Computed values

Calculations on the bond-breaking step that turns adsorbed CH3N(CH3)CH2CHN(CH3)CH3 into adsorbed CH3N(CH3)CH2CHN(CH2)CH3 plus hydrogen adatom on Al/Co-terminated CoAl(110) with harmonic transition-state theory on r²SCAN+rVV10//rev-vdW-DF2 (remark: the same calculation in rev-vdW-DF2 missed its lab check on barriers; the slab's lower magnetic state isn't used) yield a log10 of the forward rate coefficient in s⁻¹ at 200 °C of 9.6, a log10 of the forward rate coefficient in s⁻¹ at 300 °C of 10.2, a log10 of the forward rate coefficient in s⁻¹ at 400 °C of 10.7 and a log10 of the backward rate constant in site⁻¹ s⁻¹ at 300 °C and unit coverages of 4.6.
Calculations on dissociation of adsorbed SiH2CH3 into adsorbed SiHCH3 and an adsorbed H atom on Ni-terminated δ-Ni2Si(100) (axes b < a < c) with harmonic transition-state theory on optB88-vdW//rev-vdW-DF2 (remark: the same calculation in rev-vdW-DF2 missed its lab check on barriers) yield a log10 of the forward rate coefficient in s⁻¹ at 200 °C of 9.5, a log10 of the forward rate coefficient in s⁻¹ at 300 °C of 10.3, a log10 of the forward rate coefficient in s⁻¹ at 400 °C of 10.7 and a log10 of the backward rate constant in site⁻¹ s⁻¹ at 300 °C and unit coverages of 13.1.
With harmonic transition-state theory on RPBE//rev-vdW-DF2, we obtain for surface decomposition of AlH3Br* to AlH3* + Br* on the Al termination of Al3Ta(110) a log10 of the forward rate coefficient in s⁻¹ at 200 °C of 11.6, a log10 of the forward rate coefficient in s⁻¹ at 300 °C of 11.9, a log10 of the forward rate coefficient in s⁻¹ at 400 °C of 12.1 and a log10 of the backward rate constant in site⁻¹ s⁻¹ at 300 °C and unit coverages of 10.5.
Calculations on CH3OH(ads) → CH3(ads) + OH(ads) on NiSi(010) (Ni–Si termination, axis order b < a < c) with harmonic transition-state theory on optB88-vdW//rev-vdW-DF2 (remark: the same calculation in rev-vdW-DF2 missed its lab check on barriers) yield a log10 of the forward rate coefficient in s⁻¹ at 200 °C of 4.2, a log10 of the forward rate coefficient in s⁻¹ at 300 °C of 6.0, a log10 of the forward rate coefficient in s⁻¹ at 400 °C of 7.2, a log10 of the backward rate constant in site⁻¹ s⁻¹ at 300 °C and unit coverages of -10.1 and a log10 γ at 300 °C, γ = reaction probability per gas-surface collision of -3.1.
Calculations on Cl atom transfer from adsorbed Al(CH3)2ClI to the Al-terminated θ-CuAl2(001) surface, leaving Al(CH3)2I* with harmonic transition-state theory on optB88-vdW//rev-vdW-DF2 (remark: the same calculation in rev-vdW-DF2 missed its lab check on barriers; a lower path, on which other bonds change too, may exist) yield a log10 of the forward rate coefficient in s⁻¹ at 200 °C of 5.6, a log10 of the forward rate coefficient in s⁻¹ at 300 °C of 6.7, a log10 of the forward rate coefficient in s⁻¹ at 400 °C of 7.6 and a log10 of the backward rate constant in site⁻¹ s⁻¹ at 300 °C and unit coverages of 6.3.
Calculations on the reaction Ru(PhEt)(chd)* → Ru(PhEt)* + chd* on Ru(10-15) (PhEt: ethylbenzene, chd: 1,3-cyclohexadiene) with harmonic transition-state theory on RPBE//rev-vdW-DF2 (remark: a bond is so stretched that an adsorbate may be little more than its pieces) yield a log10 of the forward rate coefficient in s⁻¹ at 200 °C of 6.5, a log10 of the forward rate coefficient in s⁻¹ at 300 °C of 7.7 and a log10 of the forward rate coefficient in s⁻¹ at 400 °C of 8.6.
Calculations on the reaction SiH2Cl* → SiH2* + Cl* on Mo/Si-terminated tetragonal MoSi2(110) with harmonic transition-state theory on optB88-vdW//rev-vdW-DF2 (remark: the same calculation in rev-vdW-DF2 missed its lab check on barriers) yield a log10 of the forward rate coefficient in s⁻¹ at 200 °C of 11.4, a log10 of the forward rate coefficient in s⁻¹ at 300 °C of 11.6, a log10 of the forward rate coefficient in s⁻¹ at 400 °C of 11.7 and a log10 of the backward rate constant in site⁻¹ s⁻¹ at 300 °C and unit coverages of 7.0.
With harmonic transition-state theory on r²SCAN+rVV10//rev-vdW-DF2, we obtain for the reaction Mo(N(CH3)2)4* → Mo(N(CH3)2)3* + N(CH3)2* on Mo(110) precovered with 1.7 N(CH3)2 per nm² (surface cell area 1.75 nm²) (remark: the same calculation in rev-vdW-DF2 missed its lab check on clean surfaces' barriers; may be too fast, as any rise to the separated fragments isn't counted) a log10 of the forward rate coefficient in s⁻¹ at 200 °C of 12.3, a log10 of the forward rate coefficient in s⁻¹ at 300 °C of 12.4, a log10 of the forward rate coefficient in s⁻¹ at 400 °C of 12.5 and a log10 of the unblocked reaction probability per gas-surface encounter at 300 °C (no blocking by the layer) of 0.0.
Calculations on the reaction Ti(CH3)Cl2* → TiCl2* + CH3* on Si-terminated C49-TiSi2(021) (axes a < c < b) with harmonic transition-state theory on rev-vdW-DF2 (remark: this method missed its lab check on barriers; the surface itself rearranges) yield a log10 of the forward rate coefficient in s⁻¹ at 200 °C of 10.7, a log10 of the forward rate coefficient in s⁻¹ at 300 °C of 11.1 and a log10 of the forward rate coefficient in s⁻¹ at 400 °C of 11.4.
With harmonic transition-state theory on RPBE//rev-vdW-DF2, we obtain for the reaction CH2CHCH2* + O* → CH2CCH2* + OH* on Ir(211) (remark: a much lower path may exist) a log10 k_fwd (s⁻¹ per site, unit coverages) at 200 °C of -14.4, a log10 k_fwd (s⁻¹ per site, unit coverages) at 300 °C of -9.8, a log10 k_fwd (s⁻¹ per site, unit coverages) at 400 °C of -6.5 and a log10 of the backward rate constant in site⁻¹ s⁻¹ at 300 °C and unit coverages of -5.0.
With harmonic transition-state theory on RPBE//rev-vdW-DF2, we obtain for surface decomposition of SiH2Cl2* to SiHCl2* + H* on the Si termination of NbSi2(10-12) a log10 of the forward rate coefficient in s⁻¹ at 200 °C of 13.0, a log10 of the forward rate coefficient in s⁻¹ at 300 °C of 13.1, a log10 of the forward rate coefficient in s⁻¹ at 400 °C of 13.1, a log10 of the backward rate constant in site⁻¹ s⁻¹ at 300 °C and unit coverages of 9.3 and a log10 γ at 300 °C, γ = reaction probability per gas-surface collision of -3.7.
Calculations on the reaction CH3OH* → CH2OH* + H* on Si-terminated IrSi(011) (axes b < a < c) with harmonic transition-state theory on r²SCAN+rVV10//rev-vdW-DF2 (remark: the same calculation in rev-vdW-DF2 missed its lab check on barriers) yield a log10 of the forward rate coefficient in s⁻¹ at 200 °C of -3.2, a log10 of the forward rate coefficient in s⁻¹ at 300 °C of -0.5, a log10 of the forward rate coefficient in s⁻¹ at 400 °C of 1.3, a log10 of the backward rate constant in site⁻¹ s⁻¹ at 300 °C and unit coverages of 0.1 and a log10 γ at 300 °C, γ = reaction probability per gas-surface collision of -7.0.
With harmonic transition-state theory on RPBE//rev-vdW-DF2, we obtain for the reaction Ti(CH3)2Cp2* → Ti(cyclo[CCHCHCHCH])(CH3)2(Cp)* + H* on Al-terminated Al3Ti(110) (remark: it probably has a faster way to split; the reactant is unbound in this method, so this means little) a log10 of the forward rate coefficient in s⁻¹ at 200 °C of -3.0, a log10 of the forward rate coefficient in s⁻¹ at 300 °C of -0.3 and a log10 of the forward rate coefficient in s⁻¹ at 400 °C of 1.6.
Calculations on the surface step Ir(C2H4)(ads) → Ir(ads) + C2H4(ads) on IrAl(110) with mixed Al/Ir termination with harmonic transition-state theory on RPBE//rev-vdW-DF2 (remark: no saddle was found on the path) yield a log10 of the forward rate coefficient in s⁻¹ at 200 °C of -3.0, a log10 of the forward rate coefficient in s⁻¹ at 300 °C of -0.1, a log10 of the forward rate coefficient in s⁻¹ at 400 °C of 1.9 and a log10 of the backward rate constant in site⁻¹ s⁻¹ at 300 °C and unit coverages of 6.7.
With harmonic transition-state theory on r²SCAN+rVV10//rev-vdW-DF2, we obtain for the reaction COH* → CO* + H* on Co/Si-terminated CoSi(100) (remark: the same calculation in rev-vdW-DF2 missed its lab check on barriers; the saddle has no imaginary mode on a rigid slab; the saddle is mainly another motion than the bond's breaking; the slab's lower magnetic state isn't used) a log10 of the forward rate coefficient in s⁻¹ at 200 °C of 11.2, a log10 of the forward rate coefficient in s⁻¹ at 300 °C of 11.4, a log10 of the forward rate coefficient in s⁻¹ at 400 °C of 11.6 and a log10 of the backward rate constant in site⁻¹ s⁻¹ at 300 °C and unit coverages of -6.0.
Calculations on Mo(NH3)Cl4* → Mo(NH2)Cl4* + H* on the Mo/N-terminated β-Mo2N(001) surface with harmonic transition-state theory on r²SCAN+rVV10//rev-vdW-DF2 (remark: the same calculation in rev-vdW-DF2 missed its lab check on barriers; may include the slab's own magnetism) yield a log10 of the forward rate coefficient in s⁻¹ at 200 °C of -0.9, a log10 of the forward rate coefficient in s⁻¹ at 300 °C of 1.4, a log10 of the forward rate coefficient in s⁻¹ at 400 °C of 3.0 and a log10 of the backward rate constant in site⁻¹ s⁻¹ at 300 °C and unit coverages of -0.4.
With harmonic transition-state theory on rev-vdW-DF2, we obtain for the reaction Ta(CH3)3* → Ta(CH3)2* + CH3* on N-terminated ε-TaN(10-11) (remark: this method missed its lab check on barriers) a log10 of the forward rate coefficient in s⁻¹ at 200 °C of 10.4, a log10 of the forward rate coefficient in s⁻¹ at 300 °C of 10.8, a log10 of the forward rate coefficient in s⁻¹ at 400 °C of 11.1 and a log10 of the backward rate constant in site⁻¹ s⁻¹ at 300 °C and unit coverages of 6.6.
With harmonic transition-state theory on RPBE//rev-vdW-DF2, we obtain for the bond-breaking step that turns adsorbed CH2CH into adsorbed CH2C plus hydrogen adatom on N/Ti-terminated TiN(100) a log10 of the forward rate coefficient in s⁻¹ at 200 °C of -4.6, a log10 of the forward rate coefficient in s⁻¹ at 300 °C of -1.8, a log10 of the forward rate coefficient in s⁻¹ at 400 °C of 0.1 and a log10 of the backward rate constant in site⁻¹ s⁻¹ at 300 °C and unit coverages of 8.9.
Calculations on SiClN(C(CH3)(NCH3))(CH3)* → Me-amd* + SiCl* on Si-terminated RhSi(011) (MnP-type, b < a < c) (Me-amd: N,N'-dimethylacetamidinate) with harmonic transition-state theory on rev-vdW-DF2 (remark: this method missed its lab check on barriers) yield a log10 of the forward rate coefficient in s⁻¹ at 200 °C of 6.3, a log10 of the forward rate coefficient in s⁻¹ at 300 °C of 7.5 and a log10 of the forward rate coefficient in s⁻¹ at 400 °C of 8.3.
Calculations on the dissociation of adsorbed Al(C2H5)F2 into adsorbed AlF2 and C2H5 on the Al-terminated RuAl(100) surface with harmonic transition-state theory on RPBE//rev-vdW-DF2 yield a log10 of the forward rate coefficient in s⁻¹ at 200 °C of 0.1, a log10 of the forward rate coefficient in s⁻¹ at 300 °C of 2.4, a log10 of the forward rate coefficient in s⁻¹ at 400 °C of 4.0, a log10 of the backward rate constant in site⁻¹ s⁻¹ at 300 °C and unit coverages of 8.2 and a log10 γ at 300 °C, γ = reaction probability per gas-surface collision of -1.5.
Calculations on the reaction Zr(N(CH3)2)2(Cp)* → Zr(N(CH3)2)2* + (Cp)* on Si-terminated ZrSi2(021) (axes c < a < b) with harmonic transition-state theory on r²SCAN+rVV10//rev-vdW-DF2 (remark: the same calculation in rev-vdW-DF2 missed its lab check on barriers; the saddle has no imaginary mode on a rigid slab; the barrier may be far too high, as the path may not begin at the reactant's lowest pose; DFT didn't follow the whole path) yield a log10 of the forward rate coefficient in s⁻¹ at 200 °C of -5.7, a log10 of the forward rate coefficient in s⁻¹ at 300 °C of -2.2, a log10 of the forward rate coefficient in s⁻¹ at 400 °C of 0.2 and a log10 of the backward rate constant in site⁻¹ s⁻¹ at 300 °C and unit coverages of 0.7.
Calculations on the elementary step C2* → 2C* on the (111) facet of Pt with harmonic transition-state theory on RPBE//rev-vdW-DF2 (remark: no saddle, as the path falls straight to the products) yield a log10 of the forward rate coefficient in s⁻¹ at 200 °C of 10.2, a log10 of the forward rate coefficient in s⁻¹ at 300 °C of 10.6, a log10 of the forward rate coefficient in s⁻¹ at 400 °C of 10.9 and a log10 of the backward rate constant in site⁻¹ s⁻¹ at 300 °C and unit coverages of 1.1.
With harmonic transition-state theory on rev-vdW-DF2, we obtain for the surface reaction CHCN_ads → CH_ads + CN_ads over Ni(111) (remark: this method missed its lab check on barriers) a log10 of the forward rate coefficient in s⁻¹ at 200 °C of 5.2, a log10 of the forward rate coefficient in s⁻¹ at 300 °C of 6.6, a log10 of the forward rate coefficient in s⁻¹ at 400 °C of 7.6 and a log10 of the backward rate constant in site⁻¹ s⁻¹ at 300 °C and unit coverages of 4.2.
Calculations on the surface reaction HCOOH_ads → HCO_ads + OH_ads over W(110) with harmonic transition-state theory on optB88-vdW//rev-vdW-DF2 (remark: the same calculation in rev-vdW-DF2 missed its lab check on barriers) yield a log10 of the forward rate coefficient in s⁻¹ at 200 °C of 11.4, a log10 of the forward rate coefficient in s⁻¹ at 300 °C of 11.8, a log10 of the forward rate coefficient in s⁻¹ at 400 °C of 12.0, a log10 of the backward rate constant in site⁻¹ s⁻¹ at 300 °C and unit coverages of -1.8 and a log10 γ at 300 °C, γ = reaction probability per gas-surface collision of 0.0.